First-principles data

second TS of F⁻-induced Y–O bond scission in aqueous Y(OH)F(H2O)-OY(OH)2(H2O) (a molecular model of Y2O3), 3 further explicit waters, etchant at 1 mol/L, a path on which the metal first binds the new group; at this point: Y-O breaks and H transfer | ωB97M-V/SMD//B3LYP-D4 | Y-O Wiberg bond order (bond to the leaving group): 0.17 | intrinsic atomic orbital partial charge on the central yttrium atom: 1.48 e | net atomic charge of the leaving O from IAO population analysis: -0.76 e